| Compound | Symmetry | Theory | Result |
|---|---|---|---|
| Ge1 Mo6 Pt1 | Pm$\bar{3}$ | r2SCAN | number of 4d electrons per molybdenum atom in filled states 5.2; E$_{F}$-referenced center of mass of the occupied Mo 4d partial DOS -2.80 eV; number of 5d electrons per platinum atom in filled states 8.7; E$_{F}$-referenced center of mass of the occupied Pt 5d partial DOS -4.48 eV; number of 4s electrons per germanium atom in filled states 1.2; E$_{F}$-referenced center of mass of the occupied Ge 4s partial DOS -10.08 eV |
| Cu1 Ga1 Mg1 Pt1 | F$\bar{4}$3m | r2SCAN | number of 4p electrons per gallium atom in filled states 2.9; E$_{F}$-referenced center of mass of the occupied Ga 4p partial DOS -3.92 eV |